dried amorphous SiO2 substrate with exposed, strained silicon sites and 1.4 × 10¹⁴ free OH groups per cm², C atom (bonded to 3 H and Si; C-Si 1.84 Å) of intact adsorbed SiMe2(NMe2)2, coverage 0.69 × 10¹⁴ cm⁻² by r2SCAN+rVV10 (remark: one small patch, and a learned potential made the glass; the surface is metastable, as it has a lower form) => C-H bond distance 1.09 Å, Δz above the uppermost heavy atom of the adsorbate-free surface -0.3 Å